{"compound": "transformation of surface-bound Ta(NH2)Cl2 into surface-bound Ta(HCl)(NH)Cl on the nitrogen-terminated (10-11) face of epsilon-TaN", "method": "optB88-vdW//rev-vdW-DF2", "remark": "the same calculation in rev-vdW-DF2 missed its lab check", "activation energy from the adsorbed reactant [eV]": 2.54}